DFT results

Formula; Functional; Energy from the start [eV]
Al2O3: α-Al2O3 with 1 Cl and 1 N added, and 3 O removed, structure a66d29; PBEsol; -0.08